{"compound": "VPd", "space_group": "P4/mmm", "method": "HISS+SOC", "lowest Γ-point phonon frequency excluding acoustic modes (imaginary reported as negative) [cm-1]": 171.0}